Simulation summary

Tl2MnF6 [P4_2/mmc] | r²SCAN+U | formation energy: -2.3 eV per atom
NaMn2F7 [C2/c] | GGA-PBE | formation energy: -2.5 eV per atom
Ba2TlO [Cmme] | GGA-PBE | volume: 39 Å³ per atom
Cr2SeCl8 [C2/m] | r²SCAN+rVV10 | calculated band gap: 1.6 eV
MnTiO2F2 [Pmmm] | r²SCAN+U | largest atomic moment: 4.18 μB | magnetisation: 0.00 T | lead of parallel spins over the best other order: -22 meV per magnetic atom
BeNiF5 [P1] | r²SCAN+U | volume: 11 Å³ per atom
lithium aluminium oxide [P6_3mc] | HSE | calculated least direct gap: 8.35 eV
ordered NbTeI0.5Cl2.5 [P2] | HSE | calculated least direct gap: 1.76 eV
W2Ru5SnB2 [Cmmm] | GGA-PBE | shear modulus: 86 GPa | Young's modulus: 231 GPa
YMn3B2 [P6/mmm] | r²SCAN | lead of parallel spins over the best other order: 44 meV per magnetic atom
W4MoGaB2 [I4/mcm] | r²SCAN | magnetic moment: 0.0 μB per atom
Na6O(O2)2 [R3m] | r²SCAN | magnetic moment: 0.0 μB per atom
In2TeS [Pmmn] | r²SCAN+rVV10 | volume: 32 Å³ per atom
Li2UPd2 [I4/mmm] | r²SCAN | largest atomic moment: 2.35 μB | magnetisation: 0.00 T | size of the spin polarisation at Fermi level: 0.0 % | lead of parallel spins over the best other order: -47 meV per magnetic atom
TlFe4Te5 [Pmm2] | r²SCAN | calculated band gap: 0.0 eV
ordered Ca2Mg0.5Cd0.5Sb2 [Cm] | r²SCAN+rVV10 | magnetic moment: 0.0 μB per atom